Computed values

gaseous BMe2(dmae) (name: (2-dimethylaminoethoxy)dimethylborane) was studied in binary-encounter-Bethe (BEB) theory on Hartree-Fock orbitals with an ωB97M-V threshold (remark: not checked against measurements), where its incident electron energy at maximum ionization cross section equals 78 eV. A substitutional magnesium impurity at the hafnium site next to an interstitial hydrogen atom (Mg_Hf–Hᵢ) in polar orthorhombic HfO₂ in #29 (charge 0, spin 1/2, about C1 symmetry, nucleus: O with 2 Hf at 2.00 to 2.09 Å and 1 Mg at 2.13 Å, 2.64 Å from the atom with the most spin) was studied in r²SCAN on HSE06 geometries (remark: this charge is never the stable one; the electron may be partly the host's own), where its e²qQ/h for ¹⁷O equals -0.90 MHz and its site spin magnetisation (Voronoi-cell integration) equals 0.074 electrons. Within GGA-PBEsol, antipolar orthorhombic (Pbca) Hf0.5Zr0.5O2 with Gd on 12.5% of the cation sites and compensating vacancies on 3.12% of the O sites (clamped to the polar phase's (001) plane at -2% biaxial strain, in its own lowest orientation, one quasi-random Hf14Zr14Gd4O62 cell) (remark: not checked against measurements) is found to have a total energy difference with respect to the Pca2_1 ferroelectric film of -28.9 meV per formula unit. gaseous Al(SiH3)Cl (name: chloro(silyl)aluminium) was studied in binary-encounter-Bethe (BEB) theory on G0W0 levels//ωB97X-D3(BJ) (remark: not checked against measurements), where its incident electron energy at maximum ionization cross section equals 56 eV.